Simulation summary

RPBE//rev-vdW-DF2 run on surface reaction CH3OH* → CH3* + OH* on C54 TiSi2(131) (Si/Ti termination, a < b < c setting) (remark: not checked against measurements) finished: reaction energy (each species adsorbed separately) = -1.12 eV
ωB97M-V//ωB97X-D3(BJ) run on the gas-phase dissociation Fe(CO)4(N2)⁻ (in loosely held pieces) → Fe(CO)3(N2)⁻ + CO (remark: not checked against measurements; the double hybrid and the other functionals disagree) finished: dissociation energy at 0 K = 1.20 eV